La3YAl4O12 (Im-3m) | r2SCAN (remark: doubtful: it includes the strain energy of another functional's geometry) | ΔH_mix relative to LaAlO3 (Pm-3m) and YAlO3 (Pm-3m): 4.081 meV per atom